| formula | space group | system | functional | remark | result |
|---|---|---|---|---|---|
| ordered SnS1.25Se0.75 | P1 | P on the S site (site 5 of 5), 1/10 substitution | PBE+D3(BJ) | - | net spin moment of the cell 1 μB; largest spin moment on one atom 0.268 μB |
| ordered W0.5Mo0.5O3 | P4mm | N on the O site (next to 1 W), 4.17% N doping | PBE | - | net spin moment of the cell 1.001 μB; largest spin moment on one atom 0.572 μB |
| beta-Si3N4 | P63/m | neutral Si vacancy, 28-atom cell | PBE+D3 | - | net spin moment of the cell 3.908 μB; largest spin moment on one atom 0.912 μB |
| Ba2PCl | R-3m | O substituting for Cl, 25% O | PBEsol | - | net spin moment of the cell 1 μB |
| L12 Ni3Mn | Pm-3m | Al on the Ni site, 4.17% Al doping | PBEsol | - | net spin moment of the cell 35.37 μB; largest spin moment on one atom 3.107 μB |
| ordered Mg0.2Zn0.8O | R3m | N on the O site (site 4 of 5), 6.67% N doping | PBEsol+D3(BJ) | - | net spin moment of the cell 1 μB; largest spin moment on one atom 0.582 μB |
| InGa2N3 | P63mc | Pb substituting for In, 1 in 6 | PBEsol | doubtful | net spin moment of the cell 0.125 μB; largest spin moment on one atom 0.031 μB |
| H2Cd2O2BrCl | P3m1 | S on the Br site, 11.1% S doping | PBEsol | - | net spin moment of the cell 1 μB; largest spin moment on one atom 0.403 μB |
| BiScO3 | R3c | Fe on the Sc site, 1/6 substitution | PBE | - | net spin moment of the cell 5 μB; largest spin moment on one atom 3.951 μB |
| ZnSiO3 (zinc metasilicate) | C2/m | neutral Zn vacancy, supercell of 30 atoms | PBEsol | doubtful: the moment doesn't fit the electron count, so bands are partly filled on this k-mesh | net spin moment of the cell 1.382 μB; largest spin moment on one atom 0.157 μB |
| AlGa2In3N6 | P3m1 | Zn on the In site (site 1 of 3), 16.7% Zn doping | PBE | doubtful | net spin moment of the cell 0.204 μB; largest spin moment on one atom 0.062 μB |
| half-Heusler SnAuSc | F-43m | neutral Sn-on-Au antisite, supercell of 24 atoms | PBE | doubtful: the moment doesn't fit the electron count, so bands are partly filled on this k-mesh | net spin moment of the cell 0.777 μB; largest spin moment on one atom 0.054 μB |
| Sn3SSe5 | - | P substituting for Se (site 4 of 5) in a sheet, 1 in 15 | PBEsol | doubtful: the moment doesn't fit the electron count, so bands are partly filled on this k-mesh | net spin moment of the cell 0.545 μB; largest spin moment on one atom 0.092 μB |
| ordered Sn0.2Si0.8C | P3m1 | Ga on the Sn site, 1/7 substitution | r2SCAN | doubtful: the moment doesn't fit the electron count, so bands are partly filled on this k-mesh | net spin moment of the cell 0.556 μB; largest spin moment on one atom 0.058 μB |
| LaYO3 (lanthanum yttriate) | P-3m1 | N on the O site (next to 4 Y), 16.7% N doping | LDA | - | net spin moment of the cell 1 μB; largest spin moment on one atom 0.560 μB |
| ordered CsMg0.5Zn0.5F3 | Fm-3m | Cu on the Zn site, 1/4 substitution | r2SCAN | - | net spin moment of the cell 1 μB; largest spin moment on one atom 0.781 μB |